Formula & Symmetry & Case & Functional & Result \\
\hline
YCu2O4 & C2/c & neutral missing O atom (v_O), at (0.21, 0.42, 0.1), Wyckoff 8f, μ_O at the O-rich limit & r2SCAN & unrelaxed formation energy 3.16 eV; change of net moment 0.0 μB \\
beta-gallium(II) selenide & P63/mmc & neutral missing Ga atom (v_Ga), Ga-rich & r²SCAN+rVV10 & unrelaxed formation energy 3.72 eV \\
ordered W0.75Mo0.25S2 & P-6m2 & neutral missing Mo atom (v_Mo), Mo-rich & r²SCAN+rVV10 & unrelaxed formation energy 7.49 eV; change of net moment 0.0 μB \\
HfReSi & P-62m & neutral Re vacancy, Re-rich & r2SCAN & unrelaxed formation energy 2.88 eV; change of net moment 0.0 μB \\